Calculations on Ba₂ScO₃Cl in #129 with r²SCAN (remark: without LO-TO splitting) yield a top zone-centre optical mode of 623 cm⁻¹. With PBEsol, we obtain for ZrMo₂NbN₄ in #123 a lowest q = 0 optical phonon frequency ν_opt (minus sign if imaginary) of -235.5 cm⁻¹.